Task: estimate the r2SCAN+rVV10 result for Cu(111) on Li3PO4(010) (lithiophosphate structure).
Answer: equilibrium interface separation deq 2.39 Å

Task: estimate the DFT-r2SCAN result for a TiH2 contact to ZnS(110).
Answer: interface energy E_int 0.61 J/m^2

Q: What does r2SCAN+rVV10 give for V(110) on Al2O3(100) (β-gallia structure) (remark: this method failed a lab check: a work of adhesion's change between two substrates)?
A: The work of separation is 1.05 J/m^2, the adhesion energy Wad (capped at twice the metal's surface energy) is 1.05 J/m^2 and the Young contact angle θY is 130 degrees.

Q: What does r2SCAN+rVV10 give for a film of cubic PtAl(100) on zinc-blende BN(110)?
A: The smallest cross-interface atomic separation is 1.89 Å and the interface dipole is -0.83 eV.

Q: What does r2SCAN+rVV10 give for a film of B1 TbTe(100) on trigonal SnS2(0001)?
A: The smallest cross-interface atomic separation is 2.67 Å and the interface dipole is -2.12 eV.

Q: What does r2SCAN+rVV10 with HSE06 band edges give for a film of hexagonal WN(10-10) on cubic InP(110) (remark: this method failed a lab check: a barrier's change between two metals on one substrate)?
A: The Schottky barrier height for electrons is 0.55 eV and the Schottky barrier height for holes is 0.84 eV.

Task: estimate the r2SCAN+rVV10 result for the interface between Tl(0001) and rock salt-type MgO(001) (remark: this method failed a lab check: a work of adhesion's change between two substrates).
Answer: work of separation 0.49 J/m^2, adhesion energy Wad (capped at twice the metal's surface energy) 0.49 J/m^2 and Young contact angle θY 87 degrees

Task: estimate the r2SCAN+rVV10 result for the interface between Pb(001) and scheelite-type BaWO4(101).
Answer: equilibrium interface separation deq 2.94 Å

Q: What does HSE06 + spin-orbit coupling give for In0.5625Al0.4375As0.5625P0.4375/InP on InP(001)?
A: The electron barrier from In0.5625Al0.4375As0.5625P0.4375 into InP is -0.321 eV, the hole barrier from In0.5625Al0.4375As0.5625P0.4375 into InP is 0.091 eV, the calculated band gap of In0.5625Al0.4375As0.5625P0.4375 is 1.614 eV and the calculated band gap of InP is 1.384 eV.

Q: What does r2SCAN with HSE06 band edges give for ZrSi2 on In2AsP(110) (remark: this method failed a lab check: a barrier's change between two contacts on one III–V crystal; this method failed a lab check: a barrier's change between two nitrides or other such compounds on Si or Ge)?
A: The Schottky barrier height for electrons is 0.19 eV and the Schottky barrier height for holes is 0.56 eV.

Task: estimate the r2SCAN+rVV10 result for a film of hexagonal Pt2Ge(10-10) on monoclinic CaTiSiO5(100).
Answer: smallest cross-interface atomic separation 1.90 Å and interface dipole 0.70 eV

Q: What does r2SCAN+rVV10 give for Fm-3m Au(110) on Pnma YScO3(001)?
A: The smallest cross-interface atomic separation is 2.17 Å and the interface dipole is 0.38 eV.

Q: What does DFT-r2SCAN give for largely disordered CuZr on amorphous HfO2 with 7 O/nm² between them (remark: a learned potential made the glass; this method failed its lab check)?
A: The gate electrode EWF is 3.785 eV.

Q: What does r2SCAN+rVV10 give for a film of orthorhombic Y3Ge4(001) on cubic Xe(111) (remark: this method failed a lab check: work of separation)?
A: The work of separation is 0.21 J/m^2.

Task: estimate the r2SCAN+rVV10 with HSE06 band edges result for a film of orthorhombic MoP2(010) on wurtzite-derived Zn2PN3(100) (remark: this method failed a lab check: a barrier's change between two metals on one substrate).
Answer: Schottky barrier height for electrons 2.41 eV and Schottky barrier height for holes 1.80 eV

Task: estimate the a dielectric-dependent hybrid + spin-orbit coupling result for the PbTiO3/BaTiO3 interface on a (001) BaTiO3 substrate (remark: this method failed a lab check: barrier for electrons).
Answer: electron barrier from PbTiO3 into BaTiO3 -0.078 eV